Computed values

## an N vacancy with added O near the interface of Si3N4 on Si(001), 0.3 Å into the amorphous Si3N4 from interface 1
HISS results
remark: one site in one model; one charge is only metastable; the defect moves or rebonds away from this site; includes a wider rearrangement of the stack; its depth differs with its charge; the same calculation in HSE06 missed its lab check
(+1/0) charge transition level above the Si VBM: 2.04 eV

## Au on Si's site near the interface of Si4O5N2 on Si(001), 3.4 Å into the Si from interface 1
r2SCAN results
remark: one site in one model; one charge is only metastable
(+1/0) charge transition level above the Si VBM: -0.02 eV
(-1/-2) charge transition level above the Si VBM: 1.02 eV